clean TiN (100) facet, reaction SiH3(NSi2H6) → SiH3* + NSi2H6* at a full inhibitor layer of aniline (bound by aniline → C6H6N* + ½ H2; 4.5 per nm²), less one molecule per cell,, 1.78 nm² cell, gas at 10 Pa / transition-state theory on r2SCAN+rVV10 (remark: not checked against measurements; from a constrained structure, not a true saddle; the product can fall back, so it assumes a further step that takes 1 s; the top may be a constrained point on the way into the layer; with estimated vibrations) / log10 of the net rate per site in s⁻¹, ignoring competing reactions (150 °C) -6.1 / log10 of the net rate per site in s⁻¹, ignoring competing reactions (250 °C) -8.0 / log10 of the net rate per site in s⁻¹, ignoring competing reactions (350 °C) -9.2
amorphous HfO₂ surface with an OH density of 6.7 nm⁻², reaction O-H* + HfCp(OMe)3 → O-Hf(OMe)3* + CpH (HfCp(OMe)3 = (cyclopentadienyl)trimethoxohafnium) at a full inhibitor layer of (dimethylamino)trimethylsilane (bound by SiMe3(NMe2) + H* → SiC3H9* + C2H7N; 2.5 per nm²), less one molecule per cell,, 1.19 nm² cell, gas at 10 Pa / transition-state theory on ωB97M-V//r2SCAN+rVV10 (remark: not checked against measurements; one patch of a glass that a learned potential made; with estimated vibrations) / log10 of the net rate per site in s⁻¹, ignoring competing reactions (150 °C) 0.3 / log10 of the net rate per site in s⁻¹, ignoring competing reactions (250 °C) 0.0 / log10 of the net rate per site in s⁻¹, ignoring competing reactions (350 °C) -1.1